Simulation summary

## the gas-phase insertion SiHCl3 + SiHCl → SiHCl2SiHCl2
PW6B95-D3(BJ)//ωB97X-D3(BJ) results
reaction enthalpy at 298 K: -183.6 kJ/mol

## ligand redistribution InHF2(g) + SiH4(g) → InH2F(g) + SiH3F(g)
r2SCAN-D4//ωB97X-D3(BJ) results
remark: not checked against measurements
reaction enthalpy at 298 K: -65.2 kJ/mol

## protonolysis reaction SiHCl2NH2(g) + NH3(g) → SiCl2(NH2)2(g) + H2(g)
ωB97M-V//ωB97X-D3(BJ) results
reaction enthalpy at 298 K: -69.3 kJ/mol
Gibbs energy of reaction at 100 °C and 1 bar: -53.6 kJ/mol
Gibbs energy of reaction at 200 °C and 1 bar: -50.2 kJ/mol
Gibbs energy of reaction at 300 °C and 1 bar: -47.1 kJ/mol
Gibbs energy of reaction at 400 °C and 1 bar: -44.4 kJ/mol

## gas-phase protolysis of the Ta–Cp bond in TaCp(CO)4 by HCl, giving TaCl(CO)4 + CpH
ωB97M-V//ωB97X-D3(BJ) results
remark: this method missed its lab check on transition metals' reaction enthalpies
reaction enthalpy at 298 K: 95.2 kJ/mol
Gibbs energy of reaction at 100 °C and 1 bar: 85.3 kJ/mol
Gibbs energy of reaction at 200 °C and 1 bar: 82.5 kJ/mol
Gibbs energy of reaction at 300 °C and 1 bar: 79.8 kJ/mol
Gibbs energy of reaction at 400 °C and 1 bar: 77.2 kJ/mol

## gas-phase protolysis RhCp(CO)2 + CH3C(O)OH → Rh(CH3C(O)O)(CO)2 + CpH
PBE0-D3(BJ)//ωB97X-D3(BJ) results
remark: the same calculation in ωB97M-V missed its lab check on transition metals' reaction enthalpies
reaction enthalpy at 298 K: 65.0 kJ/mol

## gas-phase protolysis Rh(EtCp)(cod) + HCOOH → Rh(HCOO)(cod) + EtCpH, EtCpH: 1-ethylcyclopentadiene, cod: 1,5-cyclooctadiene
PBE0-D3(BJ)//ωB97X-D3(BJ) results
remark: the same calculation in ωB97M-V missed its lab check on transition metals' reaction enthalpies
reaction enthalpy at 298 K: 76.3 kJ/mol

## gas-phase oxidative-addition pathway from Mo(CH2CHCHCH2)2 + H2O to MoH(CH2CHCHCH2)2(OH)
r2SCAN-D4//ωB97X-D3(BJ) results
remark: the same calculation in ωB97M-V missed its lab check on transition metals' reaction enthalpies
reaction enthalpy at 298 K: -121.3 kJ/mol

## gas-phase oxygen atom transfer (OAT) reaction of RhCl(PF3)2 with N2O forming RhOCl(PF3)2 and N2
PW6B95-D3(BJ)//ωB97X-D3(BJ) results
remark: the same calculation in ωB97M-V missed its lab check on transition metals' reaction enthalpies; a species has a lower, rearranged form
reaction enthalpy at 298 K: -51.5 kJ/mol

## protonolysis reaction Hf(CH3O)4(g) + PH3(g) → Hf(CH3O)3(PH2)(g) + CH3OH(g)
PBE0-D3(BJ)//ωB97X-D3(BJ) results
remark: the same calculation in ωB97M-V missed its lab check on transition metals' reaction enthalpies
reaction enthalpy at 298 K: 99.7 kJ/mol

## reaction NiCl2(g) + SiH2Cl2(g) → Ni(SiHCl2)Cl(g) + HCl(g)
ωB97M-V//ωB97X-D3(BJ) results
remark: not checked against measurements; an atom bridges the metal and another atom in the product
reaction enthalpy at 298 K: 96.0 kJ/mol
Gibbs energy of reaction at 100 °C and 1 bar: 98.5 kJ/mol
Gibbs energy of reaction at 200 °C and 1 bar: 99.0 kJ/mol
Gibbs energy of reaction at 300 °C and 1 bar: 99.4 kJ/mol
Gibbs energy of reaction at 400 °C and 1 bar: 99.7 kJ/mol

## protonolysis reaction W(OH)Br4(g) + H2O(g) → W(OH)2Br3(g) + HBr(g)
ωB97M-V//ωB97X-D3(BJ) results
remark: this method missed its lab check on transition metals' reaction enthalpies; strong spin-orbit coupling is left out
reaction enthalpy at 298 K: -14.6 kJ/mol
Gibbs energy of reaction at 100 °C and 1 bar: -13.1 kJ/mol
Gibbs energy of reaction at 200 °C and 1 bar: -13.0 kJ/mol
Gibbs energy of reaction at 300 °C and 1 bar: -13.1 kJ/mol
Gibbs energy of reaction at 400 °C and 1 bar: -13.3 kJ/mol

## protonolysis reaction Hf(OH)2I2(g) + H2O(g) → Hf(OH)3I(g) + HI(g)
CCSD(T)//ωB97X-D3(BJ) results
remark: the same calculation in ωB97M-V missed its lab check on transition metals' reaction enthalpies
reaction enthalpy at 298 K: 15.3 kJ/mol

## gas-phase proton-transfer ligand exchange between SnCl2 and (CH3)3CNH2 forming Sn((CH3)3CNH)Cl + HCl
PW6B95-D3(BJ)//ωB97X-D3(BJ) results
reaction enthalpy at 298 K: 75.9 kJ/mol

## the gas-phase protolysis SiHCl2OCH3 + CH3OH → SiHCl(OCH3)2 + HCl
PBE0-D3(BJ)//ωB97X-D3(BJ) results
reaction enthalpy at 298 K: -11.2 kJ/mol

## the gas-phase protolysis RuCl2(CO)3 + HI → RuClI(CO)3 + HCl
PBE0-D3(BJ)//ωB97X-D3(BJ) results
remark: the same calculation in ωB97M-V missed its lab check on transition metals' reaction enthalpies
reaction enthalpy at 298 K: -37.1 kJ/mol

## Al(CH3)2Cl + HN(CH3)2 → Al(N(CH3)2)(CH3)Cl + CH4 (protonolysis, gas phase)
PW6B95-D3(BJ)//ωB97X-D3(BJ) results
reaction enthalpy at 298 K: -96.3 kJ/mol

## ligand redistribution GeH2Cl2(g) + SiH4(g) → GeH3Cl(g) + SiH3Cl(g)
ωB97M-V//ωB97X-D3(BJ) results
remark: not checked against measurements
reaction enthalpy at 298 K: -17.5 kJ/mol
Gibbs energy of reaction at 100 °C and 1 bar: -21.0 kJ/mol
Gibbs energy of reaction at 200 °C and 1 bar: -22.0 kJ/mol
Gibbs energy of reaction at 300 °C and 1 bar: -22.9 kJ/mol
Gibbs energy of reaction at 400 °C and 1 bar: -23.8 kJ/mol

## SiH3N(CH3)2 + Ga(CH3)3 → SiH2(CH3)(N(CH3)2) + GaH(CH3)2 ligand-transfer reaction in the gas phase
ωB97M-V//ωB97X-D3(BJ) results
remark: not checked against measurements
reaction enthalpy at 298 K: -15.7 kJ/mol
Gibbs energy of reaction at 100 °C and 1 bar: -13.6 kJ/mol
Gibbs energy of reaction at 200 °C and 1 bar: -13.1 kJ/mol
Gibbs energy of reaction at 300 °C and 1 bar: -12.6 kJ/mol
Gibbs energy of reaction at 400 °C and 1 bar: -12.2 kJ/mol

## the gas-phase protolysis Sc(OH)2Cl + H2O → Sc(OH)3 + HCl
PW6B95-D3(BJ)//ωB97X-D3(BJ) results
remark: the same calculation in ωB97M-V missed its lab check on transition metals' reaction enthalpies; a structure keeps a stray imaginary mode
reaction enthalpy at 298 K: 49.5 kJ/mol

## the gas-phase ligand exchange TaH(CH3)3Cl + AlH3 → TaH2(CH3)3 + AlH2Cl
r2SCAN-D4//ωB97X-D3(BJ) results
remark: not checked against measurements
reaction enthalpy at 298 K: 16.0 kJ/mol

## gas-phase reaction of Hf(N(CH3)2)4 with SiHCl3 to form Hf(N(CH3)2)3(SiCl3) and HN(CH3)2
ωB97M-V//ωB97X-D3(BJ) results
remark: not checked against measurements
reaction enthalpy at 298 K: 46.4 kJ/mol
Gibbs energy of reaction at 100 °C and 1 bar: 51.7 kJ/mol
Gibbs energy of reaction at 200 °C and 1 bar: 53.0 kJ/mol
Gibbs energy of reaction at 300 °C and 1 bar: 54.4 kJ/mol
Gibbs energy of reaction at 400 °C and 1 bar: 55.9 kJ/mol

## gas-phase reaction SiI(CH3)2(N(CH3)2) + HI = SiI2(CH3)(N(CH3)2) + CH4
CCSD(T)//ωB97X-D3(BJ) results
reaction enthalpy at 298 K: -78.0 kJ/mol

## the gas-phase ligand exchange TaHCl4 + SiH4 → TaH2Cl3 + SiH3Cl
CCSD(T)//ωB97X-D3(BJ) results
remark: not checked against measurements
reaction enthalpy at 298 K: 60.4 kJ/mol

## protonolysis reaction Al(CH3)2Cl(g) + PH3(g) → Al(CH3)(PH2)Cl(g) + CH4(g)
ωB97M-V//ωB97X-D3(BJ) results
reaction enthalpy at 298 K: -40.2 kJ/mol
Gibbs energy of reaction at 100 °C and 1 bar: -38.3 kJ/mol
Gibbs energy of reaction at 200 °C and 1 bar: -38.0 kJ/mol
Gibbs energy of reaction at 300 °C and 1 bar: -37.7 kJ/mol
Gibbs energy of reaction at 400 °C and 1 bar: -37.4 kJ/mol

## ligand redistribution Sn(CH3)Cl3(g) + Al(CH3)3(g) → Sn(CH3)2Cl2(g) + Al(CH3)2Cl(g)
PW6B95-D3(BJ)//ωB97X-D3(BJ) results
remark: not checked against measurements
reaction enthalpy at 298 K: -82.0 kJ/mol

## gas-phase ligand exchange NbH3Cp2 + AlH3 → NbH4Cp + AlH2Cp
r2SCAN-D4//ωB97X-D3(BJ) results
remark: not checked against measurements
reaction enthalpy at 298 K: 215.1 kJ/mol

## the gas-phase protolysis RhH(CO)4 + CH3SH → Rh(CH3S)(CO)4 + H2
CCSD(T)//ωB97X-D3(BJ) results
remark: the same calculation in ωB97M-V missed its lab check on transition metals' reaction enthalpies
reaction enthalpy at 298 K: 12.5 kJ/mol

## protonolysis reaction MoO(CH3O)Cl3(g) + CH3OH(g) → MoO(CH3O)2Cl2(g) + HCl(g)
ωB97M-V//ωB97X-D3(BJ) results
remark: this method missed its lab check on transition metals' reaction enthalpies
reaction enthalpy at 298 K: -29.9 kJ/mol
Gibbs energy of reaction at 100 °C and 1 bar: -17.9 kJ/mol
Gibbs energy of reaction at 200 °C and 1 bar: -14.8 kJ/mol
Gibbs energy of reaction at 300 °C and 1 bar: -11.7 kJ/mol
Gibbs energy of reaction at 400 °C and 1 bar: -8.8 kJ/mol

## gas-phase reaction Cu(acac)2 + SiH2I2 → Cu(acac)I + SiH2IOC(CH3)(CHC(CH3)(O)), acac: acetylacetonate
r2SCAN-D4//ωB97X-D3(BJ) results
remark: not checked against measurements
reaction enthalpy at 298 K: -11.8 kJ/mol

## the gas-phase ligand exchange MoH3Cl2 + AlH3 → MoH4Cl + AlH2Cl
ωB97M-V//ωB97X-D3(BJ) results
remark: not checked against measurements
reaction enthalpy at 298 K: -11.7 kJ/mol
Gibbs energy of reaction at 100 °C and 1 bar: -17.1 kJ/mol
Gibbs energy of reaction at 200 °C and 1 bar: -18.8 kJ/mol
Gibbs energy of reaction at 300 °C and 1 bar: -20.6 kJ/mol
Gibbs energy of reaction at 400 °C and 1 bar: -22.3 kJ/mol

## AlH(CH3)2 + (CH3)3CNH2 → Al((CH3)3CNH)(CH3)2 + H2 (protonolysis, gas phase)
r2SCAN-D4//ωB97X-D3(BJ) results
reaction enthalpy at 298 K: -90.6 kJ/mol

## reaction RhCl(PF3)2(g) + SiH2Cl2(g) → Rh(SiHCl2)(PF3)2(g) + HCl(g)
r2SCAN-D4//ωB97X-D3(BJ) results
remark: not checked against measurements; an atom bridges the metal and another atom in the product
reaction enthalpy at 298 K: 10.6 kJ/mol